Q: What does r²SCAN+rVV10 give for a free-standing (100) film of 6 cation layers cut from antipolar orthorhombic (Pbca) ZrO2 (indexed on a 10.1 × 5.3 × 5.1 Å cell, with 4 H2O taken up on each face per 27 Å² cell) (remark: this method missed its lab check)?
A: The γ<sub>surf</sub> (mean of both faces, relative to the crystal and free H2O at 0 K) is -1.0 J m-2 and the mean H<sub>2</sub>O uptake energy per molecule, relative to the adsorbate-free film (negative if downhill) is -1.298 eV.

Task: estimate the PBEsol ΔSCF on HSE06 geometries result for a Si atom (bonded to 2 O at 1.62 to 1.65 Å and 2 Si at 2.38 to 2.40 Å; 0.3 Å into the Si from the Si/SiO2 interface at the channel's lower face) in a stack of ZrO<sub>2</sub> on Si(001) with an interfacial SiO<sub>2</sub> layer (remark: atoms' shifts narrowly missed their lab check; one small model of the interface; the frozen core made Si's shifts 12% too large in test molecules).
Answer: Si 2p binding energy shift relative to the average inside the Si layer 1.64 eV, initial-state contribution to the Si 2p core-level shift relative to the mean line inside the Si 1.00 eV and final-state term of ΔE<sub>B</sub>(Si 2p) relative to the mean line in the Si interior 0.64 eV

Task: estimate the rev-vdW-DF2 on r²SCAN+rVV10 geometries result for the reaction Si-H + H2O → Si-OH + H2 of one molecule with one Si-H bond in Si<sub>40</sub>C<sub>44</sub>H<sub>60</sub> model of a-SiC:H at 42 at% H (for a single 1.49 Å bond chosen for its low-energy transition state, bond lengths at the attacked atom Si–H 1.49 Å and Si–C 1.86, 1.90 and 1.92 Å, departing H bound to 1 Si) (remark: not checked against measurements; the glass is a bond-switching model).
Answer: energy of the molecular precursor state relative to the gas-phase molecule plus the empty glass -0.36 eV

Q: What does ωB97M-V//ωB97X-D3(BJ) give for the dissociation of SbOF<sub>2</sub> into SbF<sub>2</sub> and O in the gas phase (remark: not checked against measurements)?
A: The bond strength (BDE, 0 K) is 3.16 eV.

Q: What does B3LYP-D4/C-PCM give for the intermediate in the aqueous cleavage of the Si-N bond of Si(OH)3-NHSiH3 (a cluster model of silicon nitride) by HF with H3O⁺ (3 further explicit waters, etchant at 1 mol/L, its parts already together, associative path; at this point: adduct)?
A: The distance between the central Si and the leaving N is 1.958 Å, the Si-F bond length (entering group) is 1.700 Å and the angle subtended at the central atom by the added group and the leaving group is 179 degrees.

Q: What does r²SCAN (VASP) give for the Na interstitial at the (4,4) quadruple Shockley stacking fault on the (0001) plane of SiC in P6<sub>3</sub>mc (4H polytype, Zhdanov notation read towards the Si face, charge state +1)?
A: The net Bader charge on Na at the most stable site in or next to the fault is 0.7 e, the closest sodium–carbon contact at the energetically preferred site in or adjoining the fault is 2.087 Å, the net atomic charge of Na from Bader analysis, far from the fault is 0.7 e and the smallest sodium–carbon separation well away from the fault is 2.087 Å.

Q: What does ωB97X-D3(BJ) give for gaseous TiCl3(OSiMe3)⁺ (doublet, cation of: trichloro(trimethylsiloxo)titanium)?
A: The E<sub>ZPE</sub> is 3.214 eV.

Task: estimate the PBEsol on HSE06 geometries result for the Ge<sub>Si</sub>–H<sub>i</sub> pair in β-Si<sub>3</sub>N<sub>4</sub> (charge 0, spin 1/2, about Cs symmetry, nucleus: N with 3 Si at 1.75 to 1.77 Å, 2.47 Å from the atom with the most spin) (remark: this charge is never the stable one).
Answer: isotropic hyperfine parameter A<sub>iso</sub> of ¹⁴N 5.92 MHz, ¹⁴N dipolar HFCC A<sub>dip</sub> (A∥ = A<sub>iso</sub> + 2A_dip) 4.32 MHz, C<sub>Q</sub>(¹⁴N) -1.51 MHz and N↑ − N↓ in the atom's Voronoi cell 0.084 electrons

Q: What does transition-state theory on ωB97M-V//r²SCAN+rVV10 give for the reaction NH2* + BuSH → SBu* + NH3 (BuSH = butanethiol) on monoclinic HfO<sub>2</sub>(001) after amination to coverages of 3.8 nm⁻² bridging NH<sub>2</sub> and 3.8 nm⁻² bridging OH (in-plane cell area 1.06 nm², pressure of the gas 10 Pa) (remark: r2SCAN+rVV10 missed its lab check on sticking probabilities; the slab has a lower form)?
A: The Arrhenius activation energy of the surface reaction starting from the adsorbed state at 250 °C is 0.63 eV, the log10[k(250 °C)/s⁻¹] for the adsorbed precursor state reacting is 6.5, the common logarithm of the rate coefficient for the reverse process (per second) at 250 °C is 9.8 and the log10 of the reactive uptake coefficient at 250 °C is -3.6.

Q: What does PBE0-D3(BJ)//ωB97X-D3(BJ) give for the gas-phase dissociative electron attachment e⁻ + ZnMe(NEt2) → ZnMe⁻ + NEt2 (remark: not checked against measurements)?
A: The thermodynamic threshold energy at 0 K is 2.16 eV.

Q: What does PBE0-D3(BJ)//ωB97X-D3(BJ) give for the gas-phase dissociative electron attachment e⁻ + BH3(CO) → BH2(CO) + H⁻ (remark: not checked against measurements)?
A: The thermodynamic threshold energy at 0 K is 2.58 eV.

Task: estimate the r²SCAN+rVV10 result for monoclinic (P21/c) HfO2 with Y on 18.8% of the cation sites and compensating vacancies on 4.69% of the O sites (stress-free, one quasi-random Hf26Y6O61 cell) (remark: not checked against measurements).
Answer: B<sub>VRH</sub> 185 GPa and G<sub>VRH</sub> 89 GPa